Computed values

LiCuO2 (#156), shear strain of +3.6% between the [11-20] and [0001] directions by PBEsol (remark: doubtful: the cell may not be fully relaxed) => average nearest-neighbor distance ⟨dNN⟩ 1.927 Å, minimum first-shell distance around Cu 1.936 Å, maximum first-shell bond length around copper 2.060 Å
TiMoSi2 (#11), [001] axis strained by -3.6%, remaining dimensions unchanged by PBEsol => average nearest-neighbor distance ⟨dNN⟩ 2.487 Å, minimum first-shell distance around Mo 2.492 Å, maximum first-shell bond length around molybdenum 2.573 Å